First-principles data

Crystal & Case & Method & Remark & Core-level Al 2p3/2 binding-energy shift (relative to the substrate's own line) [eV] \\
\hline
F/AlN(0001) at θ = 0.75 F per surface Al & surface Al atom (bonded to 3 N and F; 1.8 Å below the adsorbate-free surface's top heavy atom; one of 3 alike) beside reacted SiMe3Cl (split into C3H9Si (on F) and Cl (on Al)), 1.00 nm⁻² coverage & PBEsol ΔSCF on r²SCAN+rVV10 geometries & its lab check passed, but had no case like this; the slab has an unscreened polarization field; the slab's own field lowers the top's lines by roughly 0.55 eV against the substrate's; other products may be lower & 0.87 \\